Compound & System & Functional & Remark & Core-level Ru 3d5/2 binding energy (from the Fermi level, calibrated to one measured line) [eV] & Core-level Ru 3d5/2 binding-energy shift (relative to the substrate's own line) [eV] \\
\hline
Ru(0001) with a quarter monolayer of atomic oxygen adsorbed at hcp hollows in a (2×2) arrangement & surface Ru atom (bonded to H, O and 9 Ru; 1.1 Å below the adsorbate-free surface's top heavy atom; one of 2 alike) beside reacted HI (split into I (on Ru) and H (on Ru)), coverage = 0.99/nm2 & RPBE ΔSCF on r²SCAN+rVV10 geometries & its lab check passed, but had no case like this; other products may be lower & 280.07 & 0.07 \\